Calculated properties

At the scalar-relativistic Hartree-Fock level, a free pair of neutral oxygen and gallium atoms (lowest electronic state found, relative to the separated-atom limit) (remark: not checked against measurements) shows an interatomic potential at 0.125 Å of 11732.2 eV, an interatomic potential at 0.15 Å of 8437.7 eV, an interatomic potential at 0.2 Å of 4790.5 eV, an interatomic potential at 0.25 Å of 3012.4 eV, an interatomic potential at 0.3 Å of 2043.0 eV and an interatomic potential at 0.35 Å of 1393.1 eV.

According to scalar-relativistic Hartree-Fock, a free pair of neutral beryllium and xenon atoms (lowest electronic state found, relative to the separated-atom limit) (remark: not checked against measurements) has an interatomic potential at 2.6 Å of 1.040 eV, an interatomic potential at 2.8 Å of 0.713 eV, an interatomic potential at 3 Å of 0.481 eV, an interatomic potential at 3.25 Å of 0.286 eV, an interatomic potential at 3.5 Å of 0.166 eV and an interatomic potential at 3.75 Å of 0.095 eV.

At the scalar-relativistic LDA level, a free pair of neutral neon and magnesium atoms (lowest electronic state found, relative to the separated-atom limit) (remark: not checked against measurements) shows an interatomic potential at 2.4 Å of 0.160 eV, an interatomic potential at 2.6 Å of 0.073 eV, an interatomic potential at 2.8 Å of 0.021 eV, an interatomic potential at 3 Å of -0.007 eV and an interatomic potential at 3.25 Å of -0.022 eV.

According to scalar-relativistic Hartree-Fock, an isolated pair of neutral Fe and Hg atoms (lowest electronic state found, relative to the separate atoms) (remark: not checked against measurements) has an interatomic potential at 1.4 Å of 37.24 eV, an interatomic potential at 1.5 Å of 25.48 eV, an interatomic potential at 1.6 Å of 17.64 eV, an interatomic potential at 1.8 Å of 8.733 eV, an interatomic potential at 2 Å of 4.482 eV and an interatomic potential at 2.2 Å of 2.506 eV.

At the scalar-relativistic MP2 level, an isolated pair of neutral Al and W atoms (lowest electronic state found, relative to the separate atoms) (remark: not checked against measurements; lacks spin-orbit coupling, which matters here) shows an interatomic potential at 1.5 Å of 13.40 eV, an interatomic potential at 1.6 Å of 8.825 eV, an interatomic potential at 1.8 Å of 3.325 eV, an interatomic potential at 2 Å of 0.410 eV, an interatomic potential at 2.2 Å of -1.469 eV and an interatomic potential at 2.4 Å of -2.146 eV.

According to scalar-relativistic MP2, a free pair of neutral beryllium and cobalt atoms (lowest electronic state found, relative to the separated-atom limit) (remark: not checked against measurements) has an interatomic potential at 0.35 Å of 622.5 eV, an interatomic potential at 0.4 Å of 440.6 eV, an interatomic potential at 0.45 Å of 321.9 eV, an interatomic potential at 0.5 Å of 239.5 eV, an interatomic potential at 0.6 Å of 133.5 eV and an interatomic potential at 0.7 Å of 73.86 eV.

According to scalar-relativistic Hartree-Fock, a free pair of neutral molybdenum and thallium atoms (lowest electronic state found, relative to the separated-atom limit) (remark: not checked against measurements; lacks spin-orbit coupling, which matters here) has an interatomic potential at 1.8 Å of 14.43 eV, an interatomic potential at 2 Å of 6.929 eV, an interatomic potential at 2.2 Å of 3.226 eV, an interatomic potential at 2.4 Å of 1.379 eV and an interatomic potential at 2.6 Å of 0.513 eV.

According to scalar-relativistic ωB97M-V, a free pair of neutral argon and chromium atoms (lowest electronic state found, relative to the separated-atom limit) (remark: not checked against measurements) has an interatomic potential at 0.2 Å of 8297.4 eV, an interatomic potential at 0.25 Å of 5258.2 eV, an interatomic potential at 0.3 Å of 3449.4 eV, an interatomic potential at 0.35 Å of 2351.8 eV, an interatomic potential at 0.4 Å of 1647.7 eV and an interatomic potential at 0.45 Å of 1185.5 eV.

At the scalar-relativistic MP2 level, a free pair of neutral carbon and oxygen atoms (lowest electronic state found, relative to the separated-atom limit) (remark: not checked against measurements) shows an interatomic potential at 0.6 Å of 62.88 eV, an interatomic potential at 0.7 Å of 23.80 eV, an interatomic potential at 0.8 Å of 3.808 eV, an interatomic potential at 0.9 Å of -5.934 eV and an interatomic potential at 1 Å of -10.19 eV.

At the scalar-relativistic PBE0 level, a free pair of neutral iron and nickel atoms (lowest electronic state found, relative to the separated-atom limit) (remark: not checked against measurements) shows an interatomic potential at 0.25 Å of 7811.7 eV, an interatomic potential at 0.3 Å of 5044.0 eV, an interatomic potential at 0.35 Å of 3437.0 eV, an interatomic potential at 0.4 Å of 2421.7 eV, an interatomic potential at 0.45 Å of 1659.7 eV and an interatomic potential at 0.5 Å of 1155.0 eV.

According to scalar-relativistic ωB97M-V, a free pair of neutral antimony and cesium atoms (lowest electronic state found, relative to the separated-atom limit) (remark: not checked against measurements) has an interatomic potential at 2.4 Å of 1.430 eV, an interatomic potential at 2.6 Å of 0.388 eV, an interatomic potential at 2.8 Å of -0.421 eV and an interatomic potential at 3 Å of -0.923 eV.

According to scalar-relativistic MP2, a free pair of neutral iron and germanium atoms (lowest electronic state found, relative to the separated-atom limit) (remark: not checked against measurements; less sure, as one determinant describes the pair poorly) has an interatomic potential at 1.1 Å of 58.17 eV, an interatomic potential at 1.2 Å of 35.37 eV, an interatomic potential at 1.5 Å of 8.934 eV and an interatomic potential at 1.6 Å of 5.064 eV.

According to scalar-relativistic LDA, a free pair of neutral silver and iridium atoms (lowest electronic state found, relative to the separated-atom limit) (remark: not checked against measurements) has an interatomic potential at 0.4 Å of 8038.5 eV, an interatomic potential at 0.45 Å of 5565.2 eV, an interatomic potential at 0.5 Å of 3962.6 eV, an interatomic potential at 0.6 Å of 2161.0 eV, an interatomic potential at 0.7 Å of 1236.2 eV and an interatomic potential at 0.8 Å of 719.2 eV.

At the scalar-relativistic ωB97M-V level, a free pair of neutral magnesium and iron atoms (lowest electronic state found, relative to the separated-atom limit) (remark: not checked against measurements) shows an interatomic potential at 1.6 Å of 5.668 eV, an interatomic potential at 1.8 Å of 2.843 eV, an interatomic potential at 2 Å of 1.402 eV, an interatomic potential at 2.2 Å of 0.719 eV and an interatomic potential at 2.4 Å of 0.381 eV.

According to scalar-relativistic r2SCAN, an isolated pair of neutral Mg and Sc atoms (lowest electronic state found, relative to the separate atoms) (remark: not checked against measurements) has an interatomic potential at 1.6 Å of 7.892 eV, an interatomic potential at 1.8 Å of 4.298 eV, an interatomic potential at 2 Å of 2.209 eV, an interatomic potential at 2.2 Å of 0.967 eV, an interatomic potential at 2.4 Å of 0.249 eV and an interatomic potential at 2.6 Å of -0.116 eV.

According to scalar-relativistic LDA, a free pair of neutral chromium and gallium atoms (lowest electronic state found, relative to the separated-atom limit) (remark: not checked against measurements) has an interatomic potential at 2 Å of -0.451 eV, an interatomic potential at 2.2 Å of -1.372 eV and an interatomic potential at 2.4 Å of -1.780 eV.